DFT results

Mo2RhNi (space group Pmmm, #47), V_Rh× defect, 32 atoms per supercell / DFT-PBEsol / electronic DOS in a window of about ±0.4 eV centered on the Fermi energy: 0.848 states/eV per atom
ZrSnPtSe6 (space group Cm, #8) / rev-vdW-DF2 / m_h* (harmonic average over directions): 0.347 m_0
Bi2Te2S (space group P-1, #2) / DFT (LDA) / calculated HOMO-LUMO energy gap ΔE_HL: 0.140 eV
Ti6Ge2Si (space group P31m, #157) / OFR2 / electronic DOS in a window of about ±0.4 eV centered on the Fermi energy: 0.684 states/eV per atom
LaYGa2 (space group P4/mmm, #123), (110) surface, t_film = 5.1 Å / optPBE-vdW (remark: doubtful: it includes the strain energy of another functional's geometry) / specific surface energy: 1.0 J m-2
TiSnS2Se2 (space group P-3m1, #164), V_Ti× defect, 54-atom simulation cell, with respect to the elemental phases / HSE06+D3(BJ) (remark: doubtful: it includes the strain energy of another functional's geometry) / formation energy: 8.8 eV
Mg2Sc2Pt3 (space group R-3m, #166) / SevenNet-0 (machine-learned potential) / G_VRH: 25.97 GPa / polycrystalline Young's modulus (Hill): 71.37 GPa / elastic stiffness constant C11: 137.0 GPa / elastic stiffness constant C12: 89.00 GPa / elastic stiffness constant C13: 68.63 GPa / elastic stiffness constant C33: 127.8 GPa
Sc2AgGa (space group P4/mmm) / DFT-r2SCAN / ΔE_f: -0.5 eV per atom